DFT results

crystal	system	functional	remark	result
t-phase HfO₂ (P42/nmc) with 6.25% Ca (cation-site basis) and 3.12% compensating O vacancies (O-site basis)	on a (001) polar-phase template at -2% epitaxial strain, in its own energetically favored orientation, one Hf₃₀Ca₂O₆₂ quasirandom configuration	DFT-LDA	the same calculation in r2SCAN+rVV10 missed its lab check; the tetragonal cell is distorted, and is tetragonal only on average	mean strain-clamped static permittivity, electronic plus ionic 25.0; zero-frequency out-of-plane permittivity, strain-clamped, with in-plane fourfold axis 27.1; smallest principal component of the clamped static dielectric tensor 23.3; intermediate principal static dielectric constant at constant strain 23.7; largest principal static dielectric constant at fixed strain 28.0
vacancy-compensated Sc-doped Pca2₁ Hf₀.₅Zr₀.₅O₂, Sc on 6.25% of cation sites and vacancies on 1.56% of O sites	(111) thin film under -3% biaxial strain, one quasirandom Hf₁₅Zr₁₅Sc₂O₆₃ supercell	DFT-LDA	not checked against measurements	mean strain-clamped static permittivity, electronic plus ionic 22.3; out-of-plane static relative permittivity of the film, strain-clamped 22.9; mean high-frequency relative permittivity 5.31; κ along the long axis a (static, fixed strain) 18.9; clamped static relative permittivity along b 22.7; polar-axis (c) static dielectric constant, strain-clamped 25.4